Within HSE06 ΔSCF on r2SCAN+rVV10 geometries, a surface Ti atom (bonded to 5 O, and to Cl of the adsorbate; 1.3 Å below the adsorbate-free surface's top heavy atom; one of 2 alike) beside the adsorbed product of the step Si2Cl6 → SiCl3* + SiCl3* (SiCl3 = trichlorosilyl) on bare rutile TiO2(110) (coverage 0.87 per nm²) (remark: its lab check passed, but had no case like this; its calibration, in a metal, may not carry over; the product may have lower forms; less sure, as electrons probably drifted into a level that the hole pulls down; less sure for a transition metal in a compound) is found to have a Ti 2p3/2 binding energy (referenced to the vacuum level of the adsorbate-free surface, calibrated to one measured line) of 463.92 eV.